harmonic transition-state theory on r2SCAN+rVV10//rev-vdW-DF2 run on Zn(C2H5)2* dissociation to Zn(C2H5)* + C2H5* on C2H5-precovered Ru(0001) (4.9 C2H5 nm⁻²), 1.02 nm² cell (remark: the same calculation in rev-vdW-DF2 missed its lab check on clean surfaces' barriers; the layer has a lower arrangement that the search missed; the search may have missed a lower arrangement of the layer; no saddle, as the path falls straight to the products; may be too fast, as any rise to the separated fragments isn't counted) finished: log10 of the reactive uptake coefficient at 300 °C, excluding site blocking by the layer = 0.0
harmonic transition-state theory on rev-vdW-DF2 run on reaction Rh(C2H4)2(acac)* → Rh(C2H4)(acac)* + C2H4* on Rh(111) precovered with 10.2 Si per nm², 1.57 nm² cell, acac: acetylacetonate (remark: this method missed its lab check on clean surfaces' barriers; no saddle was found on the path; may be too fast, as any rise to the separated fragments isn't counted; further bonds break past the saddle) finished: base-10 logarithm of the reactive sticking coefficient at 300 °C = 0.0
harmonic transition-state theory on rev-vdW-DF2 run on reaction Mo(CH2CHCH2)Cp(CO)2* → Mo(CH2CHCH)Cp(CO)2* + H* on Mo(110) precovered with 9.1 CO per nm², 1.75 nm² cell (remark: this method missed its lab check on clean surfaces' barriers; any barrier to entering the layer is left out; may be too fast, as any rise to the separated fragments isn't counted) finished: log10 of the reactive uptake coefficient at 300 °C, excluding site blocking by the layer = 0.0
harmonic transition-state theory on rev-vdW-DF2 run on CH3OH* → CH2OH* + H* on acac-precovered Ir(211) (1.6 acac/nm²), 1.82 nm² cell, acac: acetylacetonate (remark: this method missed its lab check on clean surfaces' barriers; the layer has a lower arrangement that the search missed; the layer rearranges into a higher form than its reference, and a lower one may exist; the search may have missed a lower arrangement of the layer; any barrier to entering the layer is left out) finished: log10 of the reactive uptake coefficient at 300 °C, excluding site blocking by the layer = -0.4